Task: estimate the PBE0-D4//rev-vdW-DF2 result for solid Cu2(C9H19N2O)2 (C9H19N2O has SMILES CCOC(=NC(C)C)[N-]C(C)C) (molecular crystal, space group P21/c, 2 formula units per primitive cell) (remark: the same calculation in rev-vdW-DF2 missed its lab check on differences between like compounds; melting and decomposition are ignored; this method overstates metal-organics' vapor pressures, on average over tenfold; a very soft mode may overstate the entropy and pressure).
Answer: log10 of the vapor pressure in Pa at 25 °C -2.3 and log10 of the vapor pressure in Pa at 100 °C 2.3